At the r²SCAN level, the v_O–Sn_Ga center in monoclinic GaInO4Zn (space group P2/m) (Ga and Zn ordered in rows, charge +1, on the O site with 2 Ga at 1.88 to 2.15 Å and 2 Zn at 1.97 Å, atom: Zn with 4 O at 1.96 to 2.23 Å, 2.0 Å from the defect) shows a net Bader charge on Zn in the ground state of 1.20 e and a Zn Bader charge variation ΔQ with respect to the perfect lattice of -0.13 e.
According to r2SCAN on r2SCAN+rVV10 geometries, a surface Zn atom (bonded to 3 O; 0.3 Å below the surface's top heavy atom; one of 8 alike) of clean wurtzite ZnO(10-10) has a Zn Bader charge (ground state) of 1.22 e and a final-state Bader charge of Zn, including the core-hole charge of 1.78 e.